| formula | space group | case | theory | remark | result |
|---|---|---|---|---|---|
| tetragonal PdPtAuZn | I4/mmm, tetragonal | - | LDA | - | formation energy -0.3 eV/atom |
| monoclinic Na6CrFeSi2C2O14 | Pm, monoclinic | +1.5% shear, axes [010] and [100] | MN12-SX | not the ground state | largest spin moment on one atom 4.305 μB |
| γ-germanium(IV) nitride | Fd-3m, cubic | (110) biaxial strain, ε = -0.8% | mBJ | - | median energy of the optical transitions 9.570 eV |
| monoclinic Pd5Al2 | C2/c, monoclinic | - | r²SCAN | - | mean distance from the Pd site to its 12 nearest neighbours 2.782 Å |
| BaCaBiBr | R-3m | - | PET-OMAD-S (machine-learned potential) | - | volume 38 Å³/atom |
| orthorhombic ordered ZnGa0.5Al0.5 | Pmma, orthorhombic | - | MACE-MPA-0 (machine-learned potential) | without LO-TO splitting | highest zone-center phonon frequency 195 cm-1 |
| trigonal W3S2Se4 | P3m1, trigonal | +1.5% [11-20] uniaxial strain | HSE06+D3 | - | volume 20 Å³/atom |
| trigonal In3AlP3As | P3m1, trigonal | (0001) biaxial strain, ε = -2.25% | DD-r2SCANH | - | theoretical smallest direct gap 1.444 eV |